{"formula": "CaTlNiO4 (calcium thallium nickel oxide)", "sg": "P2_12_12_1", "xc": "PBE+U", "magnetic moment per atom [Bohr magnetons per atom]": 0.00}